HgCrCl$_{3}$ (R-3, rhombohedral) by HSE06 => computed band gap 0.17 eV
Y$_{6}$AuZn$_{5}$ (Cmmm, orthorhombic) by r²SCAN => mean Bader charge (Y) 1.53 e, mean Bader charge (Au) -2.12 e, mean Bader charge (Zn) -1.42 e
BaCuSb$_{2}$Te$_{4}$ (Cmcm, orthorhombic) by r2SCAN+rVV10 => plasma frequency 2.81 eV, rms Fermi velocity 7.19 ×10⁵ m/s, resistivity times mean free path 49.0 ×10⁻¹⁶ Ω m², lowest plasma frequency 0.69 eV, highest plasma frequency 4.33 eV, resistivity times mean free path along best axis 22.0 ×10⁻¹⁶ Ω m²
C$_{2}$H$_{12}$Cl$_{6}$N$_{6}$Sn (C2/c, monoclinic) by r2SCAN+rVV10 => formation energy -0.65 eV/atom
Sc$_{6}$Si$_{2}$PSe$_{3}$ (C2/m, monoclinic) by r²SCAN => elastic constant (C46) -8.5 GPa
HoPtSi (Pnma) by r²SCAN => absorption of a small sphere in water (400 to 700 nm) 17 μm²/μm³, absorption of a small sphere in water (700 to 1350 nm) 7.8 μm²/μm³
La$_{2}$YMgFe (P4/mmm, tetragonal) by r²SCAN => nearest neighbours (La–Fe) 2.59 Å, nearest neighbours (Y–Fe) 2.77 Å, nearest neighbours (Y–Mg) 3.66 Å
NiPt2Te4 (C2/m) by r²SCAN => permittivity at 633 nm (ε1) -9.6, permittivity at 633 nm (ε2) 17